DFT results

Task: estimate the PBEsol (partly with r2SCAN force constants) + T-matrix and Boltzmann transport result for the point defect Sn_Mg in rock-salt MgO (neutral point defects, number density 1·10²⁰ cm⁻³) (remark: the same calculation in r2SCAN missed its lab check).
Answer: 200 K lattice thermal conductivity 49.9 W/m-K, 400 K lattice thermal conductivity 28.6 W/m-K and 600 K lattice thermal conductivity 19.5 W/m-K

Q: What does r2SCAN+rVV10 give for wurtzite Al0.75Sc0.25N with charge-compensating vacancies on 4.17% of cation sites and 4.17% of N sites (zero stress, single Al34Sc12N46 SQS, homogeneous polarization switching via the nonpolar h-BN-like phase) (remark: not checked against measurements)?
A: The polarization switching barrier is 73.0 meV per formula unit and the energy offset of the reversed-polarization state from the starting state, without dopant migration is 1.4 meV per formula unit.

Task: estimate the DD-PBE0 result for a-InGaZnO (In:Ga:Zn = 3:1:1) with one O atom replaced by N (O site, d(O–Ga) = 1.85, 1.95 Å and d(O–In) = 2.16 Å in the pristine structure, E_F = E_CBM, chemical potentials from ½N2 and ½O2) (remark: a learned potential made the glass; not checked against measurements, and a related check on crystals missed; a single hole may be bound too weakly; one site in one model).
Answer: defect formation energy E^f[X^q] for q = 0 4.29 eV

Task: estimate the ωB97M-V with measured sublimation enthalpies result for the reaction Ir(C2H4)2Cp(g) + 5/2 HCHO(g) → Ir(s) + 9/2 C2H4(g) + 5/2 CO(g) (remark: this method missed its lab check).
Answer: heat of reaction at 298 K (ΔH) 0.06 eV

Task: estimate the CCSD(T)//PBE0-D3(BJ) result for the gas-phase reaction Ti(OMe)4 + NH3 → Ti(NH2)(OMe)3 + MeOH (remark: not checked against measurements; the saddle lies below the separated products; the barrier from the reactants' complex may be much higher).
Answer: apparent enthalpy barrier of the single step at 298 K, relative to infinitely separated reactants 46.5 kJ mol⁻¹

Task: estimate the r2SCAN+rVV10 result for a Hf atom (in C8H25HfN4; bonded to 4 N, and to O of the surface) of reacted Hf(NMe2)4 (turned into C8H25HfN4 (with H from the slab, on O)) on OH/NH-terminated β-Si3N4(0001) with 6.0 OH nm⁻² and 6.0 NH nm⁻² (coverage 0.67 × 10¹⁴ cm⁻²) (remark: the surface is metastable, as it has a lower form; other products may be lower).
Answer: distance from Hf to its nearest bonded N neighbour 2.01 Å, d_max(Hf–N) 2.32 Å, interatomic distance of the Hf-O bond (adsorbate to substrate) 2.16 Å and vertical distance above the highest heavy atom of the adsorbate-free surface 2.2 Å

Q: What does HSE06 on r2SCAN+rVV10 geometries give for an unsupported (110) thin film of polar orthorhombic HfO2 (space group Pmn21) with a thickness of 3 metal-atom layers (hkl relative to a 3.4 Å × 5.1 Å × 3.8 Å cell, unpassivated) (remark: not checked against measurements; the k-mesh can miss a band edge)?
A: The E_vac − E_VBM averaged over both surfaces is 7.48 eV, the mean of the top- and bottom-surface EAs is 2.29 eV and the calculated band gap (counting any surface states) is 5.2 eV.

Task: estimate the ωB97M-V//ωB97X-D3(BJ) result for loss of F⁺ from gas-phase SnFBr3⁺ leaving neutral SnBr3 (remark: not checked against measurements).
Answer: energy change on dissociation at 0 K 11.33 eV

Task: estimate the r2SCAN+rVV10 with HSE06 band edges result for the point defect Pd_i in 2H-MoS2 (chemical potentials referenced to the elemental phases) (remark: a lower state may be missing; not checked against measurements).
Answer: formation energy with the Fermi level at midgap 1.18 eV and stable charge state q at midgap E_F 0.00 e

Q: What does transition-state theory on rev-vdW-DF2//r2SCAN+rVV10 (no better than guessing on published processes) give for the initial uptake of HfCl4 after the inhibitor p-toluidine (100 Pa; a full layer wherever it stays) on bare W(110) versus amorphous Si3N4 with 4.3 NH2 and 4.3 NH per nm² (precursor gas at 10 Pa) (remark: this method missed its lab check on sticking probabilities; first steps on ideal surfaces, not a film's selectivity; one patch of a glass that a learned potential made; the limits are for a further step that takes 1 s or no time; the slab has a lower form; this approach missed its lab check on selectivity; uptake on Si3N4 may be too high)?
A: The lower bound on the base-10 logarithm of the uptake rate on W(110) relative to Si3N4 at 150 °C is -12.0, the lower bound on the base-10 logarithm of the uptake rate on W(110) relative to Si3N4 at 250 °C is -11.1, the lower bound on the base-10 logarithm of the uptake rate on W(110) relative to Si3N4 at 350 °C is -10.1, the upper limit of the log10 uptake-rate ratio W(110)/Si3N4 at 150 °C is -5.4, the upper limit of the log10 uptake-rate ratio W(110)/Si3N4 at 250 °C is -5.4 and the upper limit of the log10 uptake-rate ratio W(110)/Si3N4 at 350 °C is -5.3.

Task: estimate the DFT (PBEsol) result for the Al monovacancy at a 1/2⟨110⟩ dislocation whose line makes an angle of 60° with its Burgers vector in Al in Fm-3m (Burgers vector b = 1/2⟨110⟩, ξ = ⟨110⟩, glide on (111), linear defect density of 1 per 8.5 Å).
Answer: distance r from the core center, most stable site 2.8 Å and excess Voronoi volume of its most stable site in the clean dislocation core -2.3 %

Task: estimate the r2SCAN meta-GGA result for a Ga atom (neighbours O at 1.83, 1.84 and 1.95 Å; H at 1.59 Å; nearest metal Ga at 3.04 Å; 1.59 Å from the defect) at an O vacancy holding two H (charge +2; as one H on metal and a hydroxyl; the missing O was bonded to 2 Ga and 1 Zn; nearest metals Ga at 1.8 Å, Zn at 2.0 Å, Ga at 2.7 Å, Zn at 3.1 Å and Zn at 3.6 Å) in low-density amorphous structure of InGaZnO4 at 5.24 grams per cubic centimetre (remark: such values missed their lab check; a learned potential made the glass).
Answer: ⁷¹Ga NMR quadrupolar coupling parameter C_Q 19.8 MHz and asymmetry parameter of the nuclear quadrupole interaction 0.73